At the DFT-PBEsol level, a neutral As-on-S antisite (AsS) (next to 1 P) in Na$_6$AsPS$_8$ in P$\bar{4}$ (32-atom cell) shows a net spin moment of the cell of 0.999 μB and a largest spin moment on one atom of 0.315 μB.
At the DFT-PBE level, a neutral Si vacancy (site 10 of 13) in Ge3Si13 in Pm (32-atom cell) (remark: doubtful) shows a net spin moment of the cell of 0.106 μB and a largest spin moment on one atom of 0.013 μB.
At the hybrid DFT (HSE06) level, a neutral Sr vacancy defect (VSr) in Sr$_2$ZrRuO$_6$ in I4/m (30-atom cell) shows a net spin moment of the cell of 8 μB and a largest spin moment on one atom of 1.494 μB.
At the PBEsol+D3 level, Bi substituting for Cd (next to 1 Se and 3 Te) in Cd2SeTe in R3m (1 in 14) (remark: doubtful: the moment doesn't fit the electron count, so bands are partly filled on this k-mesh) shows a net spin moment of the cell of 0.750 μB and a largest spin moment on one atom of 0.329 μB.
At the DFT-PBEsol level, a neutral Cr vacancy in CrBO3 in R-3c (40-atom cell) shows a net spin moment of the cell of 18 μB and a largest spin moment on one atom of 2.712 μB.
At the LAK level, a neutral Al vacancy (site 2 of 2) in InGaAl2N4 in Pm (32-atom cell) shows a net spin moment of the cell of 3 μB and a largest spin moment on one atom of 0.517 μB.
According to DFT-PBEsol, Au incorporated on the Ag sublattice (AuAg) in SmAgCu$_4$ in F$\bar{4}$3m (1 in 4) (remark: not the ground state) has a net spin moment of the cell of 23.39 μB and a largest spin moment on one atom of 5.455 μB.
At the PBE+D3 level, a substitutional P dopant (PC) in a sheet of C (5.56% P) shows a net spin moment of the cell of 1 μB and a largest spin moment on one atom of 0.191 μB.
At the vdW-DF-C09 level, Fe incorporated on the Ga sublattice (FeGa) (site 1 of 3) in Ga$_5$AlN$_6$ in R3 (20% Fe) shows a net spin moment of the cell of 5 μB and a largest spin moment on one atom of 3.852 μB.
At the DFT-PBE level, O substituting for F (site 5 of 5) in NaCoZr2F11 in C2/m (9.09% O) shows a net spin moment of the cell of 4 μB and a largest spin moment on one atom of 3.044 μB.
At the DFT-PBEsol level, a neutral Si vacancy defect (VSi) (next to 4 Si) in GeSi$_3$ in P2/m (32-atom cell) (remark: doubtful) shows a net spin moment of the cell of 0.103 μB and a largest spin moment on one atom of 0.020 μB.
According to LAK, Ta incorporated on the W sublattice (TaW) in Li$_2$TiWO$_6$ in R3 (1 in 4) (remark: doubtful) has a net spin moment of the cell of 1 μB and a largest spin moment on one atom of 0.161 μB.
According to DFT-PBEsol, a neutral Ba vacancy defect (VBa) in zhangpeishanite (BaFCl) (24-atom cell) has a net spin moment of the cell of 2 μB and a largest spin moment on one atom of 0.140 μB.
According to DFT-PBEsol, Ga incorporated on the Si sublattice (GaSi) (site 2 of 2) in ScSi$_2$NbO$_8$ in I$\bar{4}$m2 (1 in 6) (remark: doubtful) has a net spin moment of the cell of 0.000 μB and a largest spin moment on one atom of 0.000 μB.
At the r2SCAN+rVV10 level, Sn substituting for Al (site 2 of 3) in Ga4Al3As7 in R3m (1 in 9) (remark: doubtful) shows a net spin moment of the cell of 0.355 μB and a largest spin moment on one atom of 0.052 μB.
At the DFT (r2SCAN) level, Pb incorporated on the Sc sublattice (PbSc) (site 2 of 2) in YSc$_4$N$_5$ in Immm (1 in 12) shows a net spin moment of the cell of 1 μB and a largest spin moment on one atom of 0.205 μB.